Calculated properties

compound  space group  system  theory  remark  result
monoclinic HfO2  -  nearest-neighbor H_i–O_i pair, charge 0, spin 1/2, about C1 symmetry, nucleus: Hf with 8 O at 2.09 to 2.38 Å, 2.19 Å from the atom with the most spin  DD-PBE0 on HSE06 geometries  this charge is never the stable one; the isotropic part lacks core polarization  A_iso(¹⁷⁷Hf) -14.9 MHz; dipolar ¹⁷⁷Hf hyperfine coupling constant T (A∥ = a_iso + 2T) -0.60 MHz
layered hexagonal phase of Al0.67Sc0.33N with a lanthanum cation fraction of 8.33%, constrained to stay flat  -  epitaxial constraint: wurtzite-phase (0001), biaxial strain +1%, single quasirandom configuration, Al28Sc16La4N48  DFT (r2SCAN)  not checked against measurements  energy relative to the wz film 252.7 meV per formula unit
bare (110) face of molybdenum  -  reaction [C2H5O]* + Ru(tmm)(CO)3 → [C2H5O]Ru(tmm)(CO)2* + CO (Ru(tmm)(CO)3 = tricarbonyl(trimethylenemethane)ruthenium) at a full inhibitor layer of ethanol (bound by EtOH → C2H5O* + ½ H2; 5.9 per nm²), less one molecule per cell,, 1.54 nm² periodic slab model  optB88-vdW//r2SCAN+rVV10  not checked against measurements; the reference layer relaxed to a lower form  E(separated products) − E(separated reactants) -0.23 eV
α-cristobalite SiO2(101) slab terminated by 4.9 single Si–OH groups per nm² of surface  -  etch step (*O)HfF3 + HCl(g) → *OH + HfClF3(g) (HCl breaking the last Hf-O back bond; once the site has reacted with 2 HF; Hf in place of the reacting Si atom; the site also has a dative bond to *OH), lateral cell size: 1.63 nm²  RPBE//r2SCAN+rVV10  not checked against measurements; the reference surface relaxed to a lower form  adsorption energy E_ads before reaction (negative = exothermic) 0.31 eV; net energy change from isolated reactants to isolated products 0.05 eV; reaction energy E_rxn (separated reactants to separated products, best of the sites sampled) -0.01 eV
clean strained Si(001)-(2×1), ε∥ = +3.0%  -  reaction 2 Bi (top layer) → Bi2(g) + a dimer vacancy (desorption of a group V dimer) at the two atoms of one dimer (bare Bi and bare Bi), 2.51 nm² simulation cell  rev-vdW-DF2//r2SCAN+rVV10  not checked against measurements; its electronic state is in doubt  overall reaction energy, products separated 5.47 eV
an O vacancy near the interface of SiO2 on Si(111)  -  3.8 Å into the amorphous SiO2 from interface 2, at a site bonded to 2 Si  HISS  one site in one model; shallow levels aren't counted  thermodynamically stable charge state across the entire band gap of Si 0.00 e
trigonal Te  P3121  Si on Te's site  hybrid DFT (HSE06)  an unsure finite-size correction; not converged with the cell's size; spin-orbit coupling matters here, and is left out; this method missed its lab check  transition level (0/-2) above Ev 0.08 eV; transition level (0/-2) below Ec 0.65 eV
ordinary C–C bond in the vicinity of the interface of SiO2 with the polar surfaces of 4H-SiC (model 4)  -  1.1 Å into the 4H-SiC from interface 1, the Si face, (0001), of 4H-SiC against SiO2, total charge 0, reaction: C-C + HCl → C-Cl + H-C  HISS  one path at one site in one model; more than one step, with one saddle converged; not checked against measurements  relative energy of the transition state (zero: separated neutral site and HCl gas molecule) 5.57 eV
gas-phase reaction [BMe2(OMe)]2 → 2 BMe2(OMe)  -  -  PBE0-D3(BJ)  not checked against measurements  dissociation enthalpy at 298 K 22.9 kJ mol⁻¹; reaction entropy ΔSr (298 K, 1 bar) 229 J/(mol K)
B/La co-substituted wurtzite AlN with cation-site fractions of 8.33% B and 8.33% La  -  zero stress, one Al40B4La4N48 special quasirandom structure (SQS)  DFT (LDA)  not checked against measurements  unit-cell dimension a 3.145 Å; c lattice parameter 4.946 Å
scandium chloride ScCl  R-3m  -  rev-vdW-DF2  open d shells are described poorly without a U  closest Cl-Sc contact 2.581 Å; minimum Sc-Sc distance 3.211 Å
gas-phase dissociative ionization e⁻ + Si(OtBu) → Si + OtBu⁺ (rearranged) + 2 e⁻  -  -  CCSD(T)//ωB97X-D3(BJ)  not checked against measurements  thermodynamic energy threshold E_thr at 0 K 10.55 eV